We ran r2SCAN meta-GGA on orthorhombic Sc$_{2}$MnRh$_{3}$ (Cmmm) and found that its unit-cell edge length a is 4.415 Å, its b-axis lattice constant is 13.29 Å, its lattice parameter c is 3.200 Å, its mass density is 8.025 g/cm3, its mean nearest-neighbour distance is 2.698 Å and its closest atom–atom distance is 2.679 Å.

We ran r2SCAN+SOC on the tetragonal TaNb$_{4}$Mn$_{5}$ (101) surface (P4/mmm) (5.9 Å film) and found that its mean density of states in a window of roughly ±0.2 eV centred on E$_{F}$ is 0.807 states/eV per atom.

When aluminum at the tin position (next to 3 Si and 1 Sn) in trigonal Sn$_{5}$Ge$_{7}$Si$_{4}$ (P3m1) (1 in 15) is calculated with PET-OMat-S (machine-learned potential), the energy of substitution is -0.2 eV.

We ran AM05 on Ge(S)× in ordered GeS₀.₂₅Se₀.₂₅Te₀.₅ (R3m) (relative to the pure elements, supercell of 32 atoms) (remark: doubtful: it includes the strain energy of another functional's geometry) and found that its defect formation enthalpy ΔH$_{f}$ is 1.5 eV.

We ran DFT (PBEsol) on cubic VMo (Fd$\bar{3}$m) and found that its mean density of states in a window of roughly ±0.2 eV centred on E$_{F}$ is 0.792 states/eV per atom and its average v$_{F}$ is 5.605 10⁵ m/s.

When orthorhombic BaIn (Cmcm) is calculated with DFT (PBEsol), the mean density of states in a window of roughly ±0.2 eV centred on E$_{F}$ is 0.410 states/eV per atom.

Experiment gives Mo6AgSe8 (R-3) a = 9.65, c = 11.3 Å (rhombohedral, hexagonal axes). We ran r2SCAN meta-GGA on rhombohedral Mo$_{6}$AgSe$_{8}$ (R$\bar{3}$) and found that its unit-cell edge length a is 9.806 Å and its lattice parameter c is 11.34 Å.

We ran RS-DDH on a Te_S center in SnRbSe₂S (P1̄, No. 2) (25% Te-doped) and found that its calculated largest energy gap near the Fermi level is 2.530 eV and its calculated electronic gap between occupied and empty levels is 2.530 eV.